Computed values

Within DFT (r2SCAN), a neutral Mg-on-Zn antisite in SrMg8Zn4 in C2/m (26-atom cell) is found to have an average outward movement of the atoms coordinating the defect site of 0.064 Å and a maximum atomic displacement in the host lattice of 0.073 Å.